K2 O9 W3 (No. 164), -1.5% [11-20] uniaxial strain; PBEsol; mean transverse normal strain 0.439 %
Ti2Ge (R-3m); PBE; density ρ 5.081 g cm⁻³; mean nearest-neighbor separation 2.526 Å; lattice constant a 3.622 Å; unit-cell edge length c 14.53 Å; avg. NN distance at the Ge site (6 neighbors) 2.526 Å
C4 Si3 Zr1 (No. 156); GFN1-xTB (tight binding); elastic constant C11 323.6 GPa; elastic constant C12 104.4 GPa; elastic constant C13 79.06 GPa; elastic constant C33 315.8 GPa; elastic constant C44 -25.46 GPa
Ni1 Zr2 (No. 140); PET-OMAD-S (machine-learned potential) (remark: without LO-TO splitting); highest Γ-point phonon frequency 228 1/cm
Fe1 Nb1 Sb1 (No. 216); MACE-MPA-0 (machine-learned potential); frequency of the lowest Γ-point optical mode (negative values denote imaginary frequencies) 180.7 1/cm
Ba1 O6 Pb1 Ti2 (No. 38), +1.5% biaxial strain parallel to (001); PET-OMAD-S+D3(BJ) (machine-learned potential); E_strained − E_unstrained 5.734 meV/atom; mean in-plane stress σ∥ (positive = tensile) 4.890 GPa
Al8 Co4 Sc1 (No. 139); LDA; DOS near EF (about ±0.4 eV) 0.655 states/eV per atom
Al2InN3 (P-3m1), +2% biaxial strain in the (0001) plane; LDA; average electron effective mass 0.33 m0